Computed values

1. NbTiHf$_2$Si$_8$ (C222), point defect Sc$_\text{Hf}$, 1 out of 8: AM05 density of states N(E) averaged over approximately E$_F$ ± 0.4 eV 0.291 states/eV per atom
2. UO3 (P212121), (100) surface, 13.0 Å film: r2SCAN meta-GGA theoretical energy band gap 2.0 eV; vs lab value: bulk UO3 (phase not stated): band gap 2.3 eV